Simulation summary

We ran DFT (r2SCAN) on NaCoFeO3 [Cc] and found that its mean altermagnetic band splitting is 0.039 eV and its max. AM spin splitting is 0.22 eV.

When cobalt carbonate [R-3c] is calculated with r2SCAN+U, the mean altermagnetic band splitting is 0.050 eV and the E(lowest non-altermagnetic order) − E(lowest altermagnetic order) is 2.6 meV per magnetic atom.